Calculated properties

| crystal | symmetry | method | result |
|---|---|---|---|
| C11H11NO4S | P-1 | r2SCAN+rVV10 | conduction-band density-of-states effective mass 8.5 m_0; effective density of states at the conduction band edge at 300 K 6.2e+20 cm^-3; energy separation between the two lowest conduction bands 0.06 eV; effective mass of a hole (m*<sub>h</sub>) 7.5 m_0; DOS effective mass m*<sub>DOS</sub> (holes) 5.9 m_0; effective valence band density of states (300 K) 3.6e+20 cm^-3 |
| Cs4CeSm3S8 | R-3m | r2SCAN+rVV10 | conduction-band density-of-states effective mass 0.88 m_0; effective density of states at the conduction band edge at 300 K 2.1e+19 cm^-3; ΔE to next CB (same spin) 0.00 eV; energy of the opposite-spin conduction band minimum above the CBM 0.02 eV; DOS effective mass m*<sub>DOS</sub> (holes) 15 m_0; effective valence band density of states (300 K) 1.4e+21 cm^-3 |
| Rb3KTl2I6 | C2/m | r2SCAN+rVV10 | conduction-band density-of-states effective mass 0.65 m_0; effective density of states at the conduction band edge at 300 K 1.3e+19 cm^-3; energy separation between the two lowest conduction bands 0.79 eV; effective mass of a hole (m*<sub>h</sub>) 5.0 m_0; DOS effective mass m*<sub>DOS</sub> (holes) 9.2 m_0; effective valence band density of states (300 K) 7e+20 cm^-3 |
| monoclinic Ag<sub>3</sub>BS<sub>3</sub> | C2/c, #15 | r2SCAN | conduction-band density-of-states effective mass 0.38 m_0; effective density of states at the conduction band edge at 300 K 6e+18 cm^-3; energy separation between the two lowest conduction bands 0.60 eV; effective mass of a hole (m*<sub>h</sub>) 1.4 m_0; DOS effective mass m*<sub>DOS</sub> (holes) 3.1 m_0; effective valence band density of states (300 K) 1.3e+20 cm^-3 |